DFT results

α-quartz SiO2 (P3221), Zr on Si's site next to interstitial O, charge +2, spin 1, about C1 symmetry, nucleus: O with 1 Si at 1.62 Å and 1 Zr at 1.94 Å, 2.62 Å from the atom with the most spin | DD-PBE0 on HSE06 geometries | ¹⁷O isotropic hyperfine coupling constant: -3.04 MHz | ¹⁷O dipolar hyperfine coupling T (A∥ = a_iso + 2T): -1.73 MHz | ¹⁷O NQCC: -3.12 MHz | local spin population from Voronoi analysis: 0.015 electrons